DFT results

Compound & Space group & Case & Theory & Remark & Result & experiment \\
\hline
Zr3N4 & Fd-3m & - & DFT-r2SCAN & without LO-TO splitting & highest phonon wavenumber at q = 0 (without LO–TO splitting) 785 cm⁻¹ & - \\
orthorhombic potassium metaniobate & - & - & DFT-PBE & - & lowest zone-center optical phonon frequency (negative if imaginary) 36.36 cm⁻¹; average ε∞ 5.137 & electronic permittivity 4.69 \\
Pb₅Ge₁₁ & P3m1, No. 156 & +2% biaxial strain in the (0001) plane & DFT-r2SCAN & - & lattice strain perpendicular to the (0001) planes -0.852 % & - \\
InGa₂AlO₆ & R3, No. 146 & - & MACE-MPA-0 (machine-learned potential) & - & volume 10.4 Å3/atom & - \\